- monoclinic SnMnLi2O4 in Pc: r2SCAN density 4.29 g/cm³, energy above competing phases 116 meV/atom, cohesive energy 4.56 eV/atom